## hydroxyl-terminated alpha-Al2O3(0001) with 5.1 terminal and 5.1 bridging OH groups per square nanometer, C atom (bonded to 2 C and N) of intact adsorbed aniline, at a coverage of 0.73/nm²
HSE06 ΔSCF on r²SCAN+rVV10 geometries results
remark: not checked against measurements; at best metastable, as a reacted form is lower; a bond of the surface opens
C 1s binding energy shift vs. C bound to N and 2 C in gaseous aniline: 0.94 eV

## monoclinic HfO2, F-In pair (F_O–In_Hf), charge +1, spin 1/2, on the O site with 3 Hf at a mean 2.08 Å, about C1 symmetry, nucleus: F with 2 Hf at 2.13 to 2.15 Å and 1 In at 2.38 Å, part of the defect, 2.8 Å from the atom with the most spin
DD-PBE0 on HSE06 geometries results
isotropic part of the fluorine-19 hyperfine coupling: -2.33 MHz
anisotropic ¹⁹F hyperfine constant b (A∥ = a + 2b): 4.14 MHz
local spin population from Voronoi analysis: 0.000 electrons

## tetragonal (P4mm) PbZr0.5Ti0.5O3(001) sandwiched between short-circuited Cr(001) electrodes, 16 cation planes thick, ending in (Zr,Ti)O2 below and PbO above, ordered alloy, bcc Cr strained to fit the film, abrupt single-domain model, polarized away from the top interface, planes counted from the interface that the polarization points away from
r²SCAN+rVV10 results
remark: not checked against measurements
N(EF) in cation plane 1: 0.23 per eV per cation
N(EF) in cation plane 2: 0.082 per eV per cation
N(EF) in cation plane 3: 0.030 per eV per cation
N(EF) in cation plane 4: 0.0096 per eV per cation
N(EF) in cation plane 5: 0.0045 per eV per cation
N(EF) in cation plane 6: 0.0081 per eV per cation

## 4H-SiC (P63mc), As on Si's site next to Mg on Si's site, 4H polytype, charge 0, spin 1/2, on the quasi-cubic site of Si and the quasi-cubic site of Si, about C1 symmetry, nucleus: Si with 4 C at 1.87 to 1.89 Å, 1.87 Å from the atom with the most spin
hybrid DFT (HSE06) results
remark: the isotropic part lacks core polarization
²⁹Si isotropic hf coupling (Axx + Ayy + Azz)/3: 28.5 MHz
b(²⁹Si) (A∥ = a + 2b): 0.48 MHz